DFT results

1. LiCaHf2Sn2 [P-4m2]: PBE volume 23 Å³/atom